First-principles data

crystal; space group; system; functional; remark; calculated band gap [eV]; measured
1T-HfSe2; P-3m1, trigonal; -; HSE03; -; 0.8; band gap 1.13 eV
Ca2GaTaO6; I4/m, tetragonal; -; HSE06@PBE; -; 6.2; -
GaB2P3; Cmc21, orthorhombic; +2.4% biaxial strain in the (100) plane, other dimensions held; PBE+D3(BJ); -; 0.2; -
ordered Hf0.75Zr0.25O2; P-42m, tetragonal; -; PBEsol; -; 4.4; -
LiAg7O4; R-3m; -; PBEsol; -; 0.5; -
Pb4SnS2Te3; C2/m, monoclinic; -1% biaxial strain in the (001) plane; LDA; -; 0.0; -
SiGe; Cm; +3.6% biaxial strain in the (001) plane, other dimensions held; LDA; doubtful: the gap is so narrow that the bands may be crossed or inverted; 0.1; Si0.5Ge0.5 (alloy, amorphous): optical gap 1.45 eV (film, hydrogenated a-Si,Ge:H, about 50 at.% Ge, glow discharge, Tauc plot)
LaLuAl2O6; P4/mmm, tetragonal; -; HSE06@PBE; -; 4.9; -